DFT-PBEsol run on Li2GaO2F (P-3m1, #164) (remark: without LO-TO splitting) finished: top zone-centre optical mode = 625 cm⁻¹
PET-OMat-S (machine-learned potential) run on Pb4Sn2SeSTe4 (Cm, #8) finished: shear modulus (VRH average) = 11.68 GPa, Hill Young's modulus EH = 30.47 GPa, largest normal-mode wavenumber at the simulation cell's Brillouin-zone center = 162.9 cm⁻¹, Poisson's ratio νH in the Hill approximation = 0.304, longitudinal sound speed in the polycrystalline material = 2.405 km/s, polycrystalline transverse sound velocity = 1.275 km/s
HISS run on YCu2Al3 (P6/mmm, #191) finished: average volume per atom = 17 A^3/atom
PET-OMat-S+D3(BJ) (machine-learned potential) run on Ag2GaAlS4 (I-4, #82) finished: bulk modulus = 70 GPa